Simulation summary

TiNb, (110) surface slab, around 14 angstroms thick, outermost niobium swapped out for iron; GGA-PBEsol; mean distance to the closest neighbouring atom 2.583 Å; geometric thickness (center to center of the outermost atoms) 10.96 Å; substituent–host NN distance in the slab 2.353 Å